Task: estimate the binary-encounter-Bethe (BEB) theory on G0W0 levels//ωB97X-D3(BJ) result for gaseous Al(O)Me (name: methyloxoaluminium) (remark: not checked against measurements).
Answer: electron energy at the ionization cross section maximum 72 eV

Task: estimate the binary-encounter-Bethe (BEB) theory on G0W0 levels//ωB97X-D3(BJ) result for gaseous α-terpinene (name: 1-isopropyl-4-methyl-1,3-cyclohexadiene) (remark: not checked against measurements).
Answer: electron energy at the ionization cross section maximum 72 eV

Q: What does binary-encounter-Bethe (BEB) theory on G0W0 levels//ωB97X-D3(BJ) give for gaseous Ga(NEt2)2 (name: bis(diethylamido)gallium) (remark: not checked against measurements)?
A: The electron energy at the ionization cross section maximum is 72 eV.

Q: What does binary-encounter-Bethe (BEB) theory on G0W0 levels//ωB97X-D3(BJ) give for gaseous SnCl3I (name: trichloroiodotin) (remark: not checked against measurements)?
A: The electron energy at the ionization cross section maximum is 63 eV.

Q: What does binary-encounter-Bethe (BEB) theory on G0W0 levels//ωB97X-D3(BJ) give for gaseous SiCl(NH3) (name: amminechlorosilicon) (remark: not checked against measurements)?
A: The electron energy at the ionization cross section maximum is 58 eV.